At the PBE0 level, Pb₄CdTe₂Se₃ (space group Cm) shows a calculated bandgap of 1.6 eV.

At the r2SCAN level, Ag (space group Fm3̄m) (+1.5% biaxial strain in the (111) plane) shows a longest Ag bond length in the first coordination shell of 2.946 Å.

At the PBEsol level, PdBaF₅ (space group Immm) shows a density of states within about 0.2 eV of the Fermi energy of 0.086 states/eV per atom.

At the evGW0@r2SCAN level, Zn₅MgSe₂Te₄ (space group P3m1) shows a calculated bandgap of 2.1 eV.